Computed values

At the PET-OMat-S (machine-learned potential) level, PdSbAs (Pmn21) (remark: doubtful: it relaxed to a cell whose proportions differ from the given one's by over 8%) shows a volume of 21.8 Å³ per atom.

According to DFT (r2SCAN), Mg$_3$CuAg$_2$ (No. 123) has a volume of 17.1 Å³ per atom.